Computed values

At the r²SCAN+D3(BJ) level, Sn3S4Te2 [P3m1, no. 156] shows a volume of 26.0 Å3/atom.
At the PET-MAD-S 1.6 (machine-learned potential) level, Hg2Cd3Te5 [R3m, no. 160] shows a volume of 35.3 Å3/atom.